Simulation summary

MACE-MPA-0 (machine-learned potential) run on monoclinic Hf4NbMoC6 (C2/m, No. 12) (remark: doubtful: the cell and its end members may not have kept one structure) finished: mixing enthalpy with respect to P-3m1 Hf2NbC3 and P-3m1 Hf2MoC3 = -5.573 meV/atom